Calculated properties

crystal; symmetry; case; theory; remark; result
Al5As3Se3; Pm, monoclinic; neutral hydrogen interstitial (H_i), 33-atom supercell, elemental reference states; MACE-MPA-0 (machine-learned potential); -; defect formation enthalpy ΔHf 0.13 eV
Y2ZnIn; -; slab cut parallel to the (110) plane, with a thickness of about 8 Å; LDA; -; work function Φ 3.95 eV
Hf2Co3Si4; P2_1/c, monoclinic; (001) surface, 4.8 Å thick film; GGA-PBEsol; -; work function Φ 4.63 eV
W4NiIr5Co6; Pmm2, orthorhombic; intermediate pair; HSE; doubtful: the cells may be in different spin or electronic states, so their differences needn't come from the stated change; total spin magnetic moment of the cell 16.69 μ_B
In6GaSn2; C2/m, monoclinic; (001) surface, 10.1 Å thick film; GGA-PBEsol; -; work function Φ 3.84 eV
Cd3SSeTe; Cc; -; HSE; -; "calculated direct gap Eg,dir 1.525 eV; hole effective mass (harmonic mean over directions) 0.351 m0"
YRh6Si4; P-6m2, hexagonal; platinum substitutional on rhodium (Pt_Rh) (4-fold site), on 1 of 18 sublattice sites; HSE; -; substitution energy E_sub -0.02 eV
HfTiSSe3; C2/m, monoclinic; -; r2SCAN+D3(BJ); -; "unit cell dimension a 24.99 Å; unit-cell parameter b 3.620 Å; lattice parameter c 6.262 Å; density ρ 5.992 g/cm^3; mean NN distance 2.520 Å; β (conventional cell) 104.2 °"
Ag2HgBr4 (silver tetrabromomercurate); I-42m, tetragonal; -; GGA-PBEsol; without LO-TO splitting; highest optical phonon frequency at Γ 153 1/cm
double perovskite Sr2CuOsO6; -; (100) surface, 10.7 Å thick film; r2SCAN+D3(BJ)-ATM; doubtful: it includes the strain energy of another functional's geometry; specific surface energy 1.10 J/m²
MgZrRuRh; F-43m, cubic; (110) surface, 4.5 Å thick film; HSE03; doubtful: it includes the strain energy of another functional's geometry; specific surface energy 1.95 J/m²
Pd3Ni3In14; R3m; -; r2SCAN+SOC; -; density of electronic states g(E) within roughly 0.4 eV on either side of the Fermi level 0.257 states/eV per atom
In3Al5PAs7; Cm, monoclinic; neutral aluminum antisite on the arsenic site (Al_As) (site 7 of 7), 48-atom supercell, elemental reference states; MACE-MPA-0 (machine-learned potential); -; defect formation enthalpy ΔHf 2.44 eV
NaAgF2; C2/m, monoclinic; (100) surface, 13.6 Å thick film; GGA-PBEsol; -; ionization energy 5.83 eV
Pd3In2Sb; -; (110) film, about 12 Å thick (on the ordered crystal's own axes), with Tl for the outermost In; GGA-PBEsol; -; density of electronic states g(E) within roughly 0.2 eV on either side of the Fermi level 0.466 states/eV per atom
Ag13AlGa12O26; R-3, rhombohedral; -; HSE; -; "unit cell dimension a 10.78 Å; lattice parameter c 18.54 Å"
Y7Ni2Te2; Imm2, orthorhombic; -; r²SCAN; -; density of electronic states g(E) within roughly 0.4 eV on either side of the Fermi level 0.829 states/eV per atom
Hf3RhCo2Al3; P31m; neutral Hf vacancy, 27-atom cell; HSE; -; density of electronic states g(E) within roughly 0.4 eV on either side of the Fermi level 0.491 states/eV per atom
LaRuCoB2; I-4m2; (100) surface, 11.3 Å film; HISS+SOC; -; density of electronic states g(E) within roughly 0.2 eV on either side of the Fermi level 0.307 states/eV per atom
Cd4Zn4Se7Te; Pmm2, orthorhombic; neutral zinc vacancy (V_Zn) (site 1 of 4), cell size N_atoms = 32; r²SCAN; -; "average outward displacement of the defect's nearest neighbors -0.060 Å; largest atomic shift in the host crystal 0.153 Å"
Y3GeC; Cmcm; (100) surface, 7.4 Å film; LDA; -; density of electronic states g(E) within roughly 0.4 eV on either side of the Fermi level 0.610 states/eV per atom
In3Sn4; I4/mmm; Si substituting for In (next to 8 In and 4 Sn), 1 in 15; GGA-PBEsol; -; density of electronic states g(E) within roughly 0.4 eV on either side of the Fermi level 0.483 states/eV per atom
YLuO3; Cm, monoclinic; zirconium substitutional on lutetium (Zr_Lu) (site 2 of 3), on 1 of 6 sublattice sites; GGA-PBEsol; -; substitution energy E_sub 1.88 eV
FrZnBi; P-6m2; (11-20) surface, 11.7 Å film; optPBE-vdW; -; ionization energy 3.53 eV